Pt5Te4 [P21/c], on the lattice of Pt5Se4 by r²SCAN → average nearest-neighbor distance 2.480 Å, average nearest-neighbor distance at the 4-coordinate Te site 2.515 Å
Ti8CN3 [P2/m, #10], +4.5% uniaxial strain along [010], other dimensions held by r²SCAN → average nearest-neighbor distance 2.082 Å, shortest center-to-vertex distance in the C coordination polyhedron 2.104 Å, distance from carbon to the furthest atom in its first coordination sphere 2.147 Å
W2PtSi3 [Cm, #8], on the lattice of W2GeSi3 by r²SCAN → average nearest-neighbor distance 2.573 Å, average nearest-neighbor distance at the 10-coordinate Pt site 2.685 Å
Hf3Nb3C5 [Cm, #8], -3% biaxial strain in the (100) plane, other dimensions held by PBE → average nearest-neighbor distance 2.143 Å, shortest center-to-vertex distance in the Nb coordination polyhedron 2.098 Å, distance from niobium to the furthest atom in its first coordination sphere 2.268 Å
SbNbSe4 [P-6m2, #187], on the lattice of SbNbS4 by PBE+D3(BJ) → average nearest-neighbor distance 2.662 Å, average nearest-neighbor distance at the 3-coordinate Se site 2.662 Å
YSc2Ga2N5 [Immm, #71], on the lattice of YSc2Al2N5 by PBEsol → average nearest-neighbor distance 2.147 Å, average nearest-neighbor distance at the 6-coordinate Ga site 2.202 Å
CdZnTe2 [P3m1, #156], +1.6% uniaxial strain along [1-100], other dimensions held by PBEsol → average nearest-neighbor distance 2.690 Å, shortest center-to-vertex distance in the Cd coordination polyhedron 2.785 Å, distance from cadmium to the furthest atom in its first coordination sphere 2.812 Å
Zn2NF, atomically thin sheet by PBE → average nearest-neighbor distance 1.989 Å, geometric thickness (center to center of the outermost atoms) 3.097 Å, cell parameter a 3.371 Å, average nearest-neighbor distance at the 3-coordinate F site 2.146 Å
Co5NiSi3 [Amm2, #38], on the lattice of Pt5NiSi3 by PBEsol → average nearest-neighbor distance 2.437 Å, average Co-site bond length (first coordination sphere) 2.659 Å
BaSb2 [P21/m, #11], +3% uniaxial strain along [010], other dimensions held by PBE → average nearest-neighbor distance 3.170 Å, shortest center-to-vertex distance in the Ba coordination polyhedron 3.564 Å, distance from barium to the furthest atom in its first coordination sphere 4.594 Å
BaSrHf2O6 [P4/mmm, #123], +2% uniaxial strain along [001], other dimensions held by PBEsol → average nearest-neighbor distance 2.245 Å, shortest center-to-vertex distance in the Sr coordination polyhedron 2.914 Å, distance from strontium to the furthest atom in its first coordination sphere 2.923 Å
TaPI [P-6m2, #187], +4.5% shear strain between [11-20] and [1-100] by r²SCAN+D3(BJ) → average nearest-neighbor distance 2.607 Å, shortest center-to-vertex distance in the Ta coordination polyhedron 2.415 Å, distance from tantalum to the furthest atom in its first coordination sphere 2.832 Å
CdSiAsBr [P3m1, #156], on the lattice of CdSiAsCl by rev-vdW-DF2 → average nearest-neighbor distance 2.544 Å, average nearest-neighbor distance at the 3-coordinate Br site 2.643 Å
FeNbSe4 [P-6m2, #187], +2.4% biaxial strain in the (0001) plane, other dimensions held by rev-vdW-DF2 → average nearest-neighbor distance 2.530 Å, shortest center-to-vertex distance in the Fe coordination polyhedron 2.448 Å, distance from iron to the furthest atom in its first coordination sphere 2.448 Å
Mo3VSe8 [Pmm2, #25], +3% shear strain between [001] and [010] by r²SCAN+D3(BJ) → average nearest-neighbor distance 2.505 Å, shortest center-to-vertex distance in the Se coordination polyhedron 2.469 Å, distance from selenium to the furthest atom in its first coordination sphere 2.530 Å
YScInN3 [P-3m1, #164], +3% biaxial strain in the (0001) plane, other dimensions held by PBE → average nearest-neighbor distance 2.388 Å, shortest center-to-vertex distance in the N coordination polyhedron 2.331 Å, distance from nitrogen to the furthest atom in its first coordination sphere 2.455 Å